Computed values

1. Hf2Pd3Cu3 [R32]: r²SCAN worst-axis ρ0λ 16.3 ×10⁻¹⁶ Ω m²
2. Sc5Rh6Sn [Immm, orthorhombic]: r²SCAN worst-axis ρ0λ 23.5 ×10⁻¹⁶ Ω m²